Computed values

We ran r²SCAN on LaNi2As2 (I4/mmm) and found that its d_NN(Ni–As) is 2.36 Å and its d_NN(La–As) is 3.23 Å.
We ran r²SCAN on Tl4V2O7 (P-3m1) and found that its d_NN(V–O) is 1.69 Å and its d_NN(Tl–O) is 2.47 Å.
We ran r2SCAN+rVV10 on orthorhombic CaCl2 (Pnnm) and found that its d_NN(Ca–Cl) is 2.73 Å.
We ran r²SCAN on Mo2C (P-31m) and found that its d_NN(Mo–C) is 2.10 Å.
We ran r2SCAN+rVV10 on BiInTe2 (R3m) and found that its d_NN(Bi–Te) is 3.12 Å and its d_NN(In–Te) is 3.24 Å.
We ran r²SCAN on Ba2LaTaO6 (R-3) and found that its d_NN(Ta–O) is 2.00 Å, its d_NN(La–O) is 2.39 Å and its d_NN(Ba–O) is 2.72 Å.
We ran r²SCAN on BiAlO3 (Pcca) and found that its d_NN(Al–O) is 1.78 Å and its d_NN(Bi–O) is 2.16 Å.
When RbLaF4 (Pnma) is calculated with r²SCAN, the d_NN(La–F) is 2.33 Å and the d_NN(Rb–F) is 2.73 Å.
When Sr2HfS4 (Pbam) is calculated with r2SCAN+rVV10, the d_NN(Hf–S) is 2.50 Å and the d_NN(Sr–S) is 2.90 Å.
We ran r²SCAN on Sr2PtTiO6 (I4/m) and found that its d_NN(Ti–O) is 1.94 Å, its d_NN(Pt–O) is 2.00 Å and its d_NN(Sr–O) is 2.60 Å.
When La3Ni2B2N3 (I4/mmm) is calculated with r²SCAN, the d_NN(B–N) is 1.45 Å, the d_NN(Ni–B) is 2.12 Å and the d_NN(La–N) is 2.54 Å.
We ran r2SCAN+U on BaYCo4O7 (Cmc21) and found that its d_NN(Co–O) is 1.85 Å, its d_NN(Y–O) is 2.22 Å and its d_NN(Ba–O) is 2.79 Å.
When Lu2CuO4 (I4/mmm) is calculated with r²SCAN, the d_NN(Cu–O) is 1.90 Å and the d_NN(Lu–O) is 2.20 Å.
When Zn3In2S6 (P3m1) is calculated with r2SCAN+rVV10, the d_NN(Zn–S) is 2.24 Å and the d_NN(In–S) is 2.45 Å.
We ran r²SCAN on AgMnO4 (P21/c) and found that its d_NN(Mn–O) is 1.59 Å and its d_NN(Ag–O) is 2.23 Å.
We ran r2SCAN+U on AgNi(SO4)2 (C2/m) and found that its d_NN(S–O) is 1.45 Å, its d_NN(Ni–O) is 2.01 Å and its d_NN(Ag–O) is 2.12 Å.
When Li2HfF6 (P-31m) is calculated with r²SCAN, the d_NN(Li–F) is 2.00 Å and the d_NN(Hf–F) is 2.01 Å.
When PbTiO4 (I41md) is calculated with r²SCAN, the d_NN(Ti–O) is 1.96 Å and the d_NN(Pb–O) is 2.10 Å.
We ran r²SCAN on Sr2TiO4 (P21/c) and found that its d_NN(Ti–O) is 1.78 Å and its d_NN(Sr–O) is 2.40 Å.
We ran r2SCAN+U+rVV10 on Cs3Ti2Cl9 (P63/mmc) and found that its d_NN(Ti–Cl) is 2.35 Å and its d_NN(Cs–Cl) is 3.58 Å.
When NaFe(SO4)F (C2/c) is calculated with r2SCAN+U, the d_NN(S–O) is 1.48 Å, the d_NN(Fe–F) is 1.96 Å and the d_NN(Na–F) is 2.19 Å.
We ran r²SCAN on Hg2SnSiP4 (I-4) and found that its d_NN(Si–P) is 2.26 Å, its d_NN(Sn–P) is 2.52 Å and its d_NN(Hg–P) is 2.55 Å.
We ran r2SCAN+rVV10 on Cd4SeS3 (Pmn21) and found that its d_NN(Cd–S) is 2.53 Å and its d_NN(Cd–Se) is 2.63 Å.
We ran r²SCAN on TmAcW2N6 (C2/c) and found that its d_NN(W–N) is 1.79 Å, its d_NN(Tm–N) is 2.30 Å and its d_NN(Ac–N) is 2.60 Å.